clean Si(100)-p(2×2) buckled-dimer surface after addition of 13.5 Cl atoms per nm², recoil ejection of Cl from the surface, one trajectory with 5.748 eV imparted along the outward normal to the topmost atom, Cl, held to the surface by 1 Cl-Si bond, 1.18 nm² surface cell at 0 K; r2SCAN molecular dynamics; largest force drawing Cl back toward the surface 2.93 eV/Å; height of the Cl atom above its initial position when the force peaks 0.61 Å; polar ejection angle θ as the Cl clears the surface 27 degrees; parallel kinetic energy E$_∥$ of Cl on clearing the surface 0.10 eV; kinetic energy in the slab upon escape of the chlorine atom 0.84 eV; maximum atomic displacement in the slab as the Cl atom clears the surface 0.79 Å
InGaZnO$_4$ (amorphous), O atom (neighbours Ga at 1.83 Å (which has 4 O), Zn at 1.89 Å (4 O), Zn at 2.05 Å (5 O)), quenched sample no. 6, free of defects, convolved with a 1 eV broadening function, energies calibrated on the observed peak of ZnO; r2SCAN with half a core hole (remark: such values missed their lab check; a learned potential made the glass); O K-edge XANES onset energy at σ = 0.25 Mb 532.13 eV; E$_{centroid}$ (O K-edge XAS, 528–548 eV) 538.96 eV; O K-edge XANES peak energy (peak 1 of 3) 535.1 eV; energy of the 2nd of 3 maxima in the oxygen K-edge X-ray absorption spectrum 538.0 eV; energy of the 3rd of 3 peaks in the O K-edge XAS spectrum 545.4 eV
reaction Ru(cyclo[C(C(CH3)2)CHCHC(CH3)CHCH])(chd)* → Ru(chd)* + cyclo[C(C(CH3)2)CHCHC(CH3)CHCH]* on Ru(0001), chd: 1,3-cyclohexadiene; optB88-vdW//rev-vdW-DF2 (remark: the same calculation in rev-vdW-DF2 missed its lab check; a bond is so stretched that an adsorbate may be little more than its pieces; the path may not begin at the reactant's pose; no saddle was found on the path); energy barrier of the proposed pathway from the adsorbed reactant 0.00 eV
SiO$_2$ (amorphous, 4.1 surface OH per nm²), C atom (in a molecule with no bond to the surface; bonded to 2 H and 2 C; 0.4 Å above the adsorbate-free surface's top heavy atom; one of 3 alike) of intact adsorbed HexSH, surface concentration Γ = 0.69 nm⁻²; PBEsol ΔSCF on r2SCAN+rVV10 geometries (remark: its lab check passed, but had no case like this; one small patch, and a learned potential made the glass; the surface is metastable, as it has a lower form); C 1s BE (vs. E$_{vac}$ of the adsorbate-free surface, one-point calibration to experiment) 289.61 eV
a-HfO$_2$ with 6.7 F/nm², reaction F* + aniline → NHPh* + HF, slab cell with a surface area of 1.19 nm²; HSE06-D3(BJ)//r2SCAN+rVV10 (remark: r2SCAN+rVV10 missed its lab check on barriers; one patch of a glass that a learned potential made; the slab has a lower form); transition-state level, with the zero of energy at the separated reactants 0.49 eV
perovskite cell of 8 SrZrO$_3$ units with 2 of its strontium atoms replaced by barium, single SQS cell, stress σ = 0, SG P21/m, pseudocubic setting with a ≤ b ≤ c; PBEsol on r2SCAN+rVV10 geometries (remark: not checked against measurements); mean Z*$_{aa}$(Ba) 2.65 e; average Z*$_{bb}$(Ba) 2.77 e; avg. Ba Born effective charge (BEC, cc component) 2.58 e; mean Z*$_{aa}$(Sr) 2.47 e; average Z*$_{bb}$(Sr) 2.48 e; avg. Sr Born effective charge (BEC, cc component) 2.63 e